triclinic YAg2GaS4 (yttrium silver gallium sulfide) [P1], S vacancy (V_{S}), under growth conditions most conducive to the defect, on the 1a site at (0.35, 0.31, 0.65) | r²SCAN with HSE06 band edges (remark: further charges may be stable) | ΔE_f(q = +2) with the Fermi energy at the VBM: 0.12 eV | ΔE_f(q = 0) with the Fermi energy at the VBM: 2.20 eV
tetragonal Ba2Mn2OSe2F2 (001) [I4/mmm], terminated by half a plane of Se, with Ba beneath, from the bulk band edges | DFT (r2SCAN) | valence band maximum below the vacuum level: 5.07 eV
β-Si3N4 [P63/m], C–P defect pair (C_{N}–P_{Si}) | PBE0 (remark: some electrons of C_N–P_Si(-4) may be the host's own; C_N–P_Si(-4) may not be converged; some electrons of P_Si(-3) may be the host's own) | binding energy of the complex (isolated defects minus complex) for C_{N}¹⁻ + P_{Si}³⁻ → (C_{N}-P_{Si})⁴⁻: -1.22 eV
cubic Y2O3 [Ia-3], F on O's site next to interstitial H | PBE0 | transition level (2+/0) above E_v: 3.53 eV | acceptor level (0/1−) above E_v: 5.75 eV | double acceptor level (1−/2−) above E_v: 5.88 eV